First-principles data

formula & case & theory & remark & mean energy of the Pb p level in the conduction band above the valence band edge [eV] & bottom of the Pb p level in the conduction band (above the valence band edge) [eV] & upper bound of the Pb p resonance in the conduction band above the VBM [eV] & occupation of the Pb p level in the conduction band [%] & share on Pb of the Pb p level in the conduction band [%] \\
\hline
Pb-substituted InGaZnO$_{4}$ (R3m, 25% of the Zn sublattice, 3.1×10²¹ cm⁻³) & crystal with Ga and Zn in separate layers, periodic array of neutral dopants, at the undoped r2SCAN lattice, site symmetry m, no spin-orbit coupling & TASK on r2SCAN geometries & not checked against measurements; the host is distorted throughout the cell & 6.52 & 6.33 & 6.71 & 0.0 & 36 \\